When a surface Ru atom (bonded to H and 9 Ru, and to Ge of the adsorbate; 1.2 Å below the adsorbate-free surface's top heavy atom) beside reacted GeH4 (split into GeH3 (on Ru) and H (on Ru)) on Ru(0001), with a quarter layer of O in hcp hollows (2×2) (coverage 0.99 per nm²) is calculated with r2SCAN+rVV10 (remark: other products may be lower), the Ru–H bond length is 1.71 Å, the smallest bonded Ru–Ru distance is 2.60 Å, the d_max(Ru–Ru) is 2.75 Å and the Ru(surface)-Ge(adsorbate) bond distance is 2.53 Å.
We ran r2SCAN+rVV10 on a surface Ru atom (bonded to H, 6 Al and 4 Ru, and to C and Ga of the adsorbate; 0.2 Å above the adsorbate-free surface's top heavy atom) beside intact adsorbed GaEt3 on bare RuAl(110) (coverage 1.00 per nm²) (remark: partly dissociated, with a bond stretched by over 18%; at best metastable, as a reacted form is lower) and found that its Ru–H bond length is 2.03 Å, its shortest Ru–Al bond is 2.56 Å, its d_max(Ru–Al) is 2.68 Å, its smallest bonded Ru–Ru distance is 2.92 Å, its d_max(Ru–Ru) is 3.12 Å and its Ru(surface)-C(adsorbate) bond distance is 2.60 Å.